With PBE, we obtain for an ordered Cd0.2Hg0.8S(100) slab [I-4m2, No. 119] (6.4 Å thick film) a mean nearest-neighbour (NN) spacing of 2.527 Å, an extent of the slab's atomic coordinates along the surface normal of 4.548 Å and a shortest interatomic contact of 2.488 Å. With rSCAN, we obtain for a neutral ruthenium vacancy (V_Ru) in LaRu2Si2 [I4/mmm, No. 139] (periodic cell with 25 atoms) a density of states N(E) averaged over approximately E_F ± 0.4 eV of 0.523 states/eV per atom.